DFT-r2SCAN gives In3LuO6 (space group R32) a magnetic moment of 0.00 μB per atom.
DFT-r2SCAN gives Ga3ZnHgAs3Se2 (space group Cc) a mean atomic volume of 23.9 Å3/atom.
r2SCAN+rVV10, without spin-orbit coupling, at 300 K gives Be6Mg2Te3Se5 (space group Pm) a DOS effective mass of electrons mde of 0.62 m_0 and a valence-band DOS effective mass of 0.99 m_0.
DFT-r2SCAN predicts that Sn2Hf10Sb6O (space group C2) (spin polarization neglected) has a mean atomic volume of 21.1 Å3/atom.
DFT-HSE06 predicts that Zr2KN3 (space group P-3m1) has an E_form of -1.42 eV atom⁻¹.
DFT-r2SCAN gives K5CsB12O20Br2(20-1) surface (space group Pm) a surface energy of 0.66 J/m2.
DFT-HSE06 predicts that In2MgAs2 (space group P63/mmc) has a magnetic moment of 0.00 μB per atom.
r2SCAN+rVV10 predicts that PbLi2TeO6 (space group Pnn2) has a magnetic moment of 0.00 μB per atom.